Calculated properties

- ligand redistribution NbI5(g) + SiH2Cl2(g) → NbHI4(g) + SiHCl2I(g): r2SCAN-D4//ωB97X-D3(BJ) (remark: not checked against measurements) activation enthalpy at 298 K (from separated reactants, singlet path) 64.3 kJ/mol